titanium molybdenum silicide (TiMoSi4) [Amm2, No. 38] by SCAN -> DOS within ~0.2 eV of E_F 0.537 states/eV per atom